Crystal	Case	Functional	Remark	Result
amorphous indium gallium zinc oxide with an atomic ratio of In:Ga:Zn = 1:4:1	O atom (bonded to 3 Ga; 3.15 Å from the defect) at an O vacancy (charge +2; the missing O was bonded to 2 In and 1 Ga; nearest metals In at 2.3 Å, Ga at 2.7 Å, In at 2.8 Å, Ga at 3.1 Å and Ga at 3.3 Å)	DFT-r2SCAN	not checked against measurements; a learned potential made the glass; without the cell's charged background, about 0.2 eV higher per unit of positive charge; with the core hole its sign may differ	initial-state ΔBE(O 1s) vs. the O mean in the defect-free film 0.54 eV; O 1s BE shift (initial state only, same atom, defective minus pristine) 0.04 eV
step Al(hfac)(CH3)* → Al(CH3)* + hfac* on the Rh(100) surface	hfac: hexafluoroacetylacetonate	harmonic transition-state theory on optB88-vdW//rev-vdW-DF2	the same calculation in rev-vdW-DF2 missed its lab check on barriers	log10 of the forward rate coefficient in s⁻¹ at 200 °C 1.5; log10 of the forward rate coefficient in s⁻¹ at 300 °C 3.6; log10 of the forward rate coefficient in s⁻¹ at 400 °C 5.1; log10(k_rev/s⁻¹) at 300 °C, per site at unit coverages 8.7
the reaction CH3OH* → CH3* + OH* on Ir(211) precovered with 9.1 CO per nm²	1.09 nm² cell	harmonic transition-state theory on RPBE//rev-vdW-DF2	only an estimate, as no saddle converged; the reactant is unbound in this method, so this means little	log10 of the forward rate coefficient in s⁻¹ at 200 °C -8.3; log10 of the forward rate coefficient in s⁻¹ at 300 °C -4.8; log10 of the forward rate coefficient in s⁻¹ at 400 °C -2.3
Mo(CH3NCH2)(N(CH3)2)3 adsorbed on Mo/Si-terminated tetragonal MoSi2(110)	-	rev-vdW-DF2	-	Bader charge on the adsorbate (net) -0.85 e; change in work function due to adsorption of one adsorbate per 1.61 nm² -0.91 eV; highest harmonic wavenumber of the adsorbate 3029 cm^-1